DFT-r2SCAN gives a (010)-oriented monoclinic AlGa2In2P5 surface in Cm (6.0 Å slab) a mean nearest-neighbor separation of 2.379 Å, a height difference between the highest and lowest nuclei in the film of 4.557 Å and a minimum interatomic distance of 2.314 Å.

DFT-PBE gives a (100)-oriented monoclinic Cu3InO2 surface in P2 (13.7 Å slab) a mean nearest-neighbor separation of 1.935 Å and a minimum interatomic distance of 1.830 Å.